NaYCu2O4 (I4/mmm) by r2SCAN+U => atomic volume 11.1 Å³ per atom
ReAlZnN4 (I-4) by HSE06 => atomic volume 13.3 Å³ per atom